Calculated properties

| crystal | system | method | remark | core-level C 1s binding-energy shift (relative to C bonded to 3 C and Pt in gaseous Pt(MeCp)Me3, after adding the adsorbate-free surface's work function) [eV] |
|---|---|---|---|---|
| Pt(111)-(2×2)-O (θ = 1/4, fcc sites) | C atom (in C9H15Pt; bonded to 3 C and Pt) of the adsorbed product of the step Pt(MeCp)Me3 → C9H15Pt* + H* (Pt(MeCp)Me3 dissociates at a C-H bond of the ring's methyl), adsorbate coverage of 0.94 per nm² | RPBE ΔSCF on r²SCAN+rVV10 geometries | not checked against measurements; the program warned about the relaxation's electronic state; the product may have lower forms | -0.44 |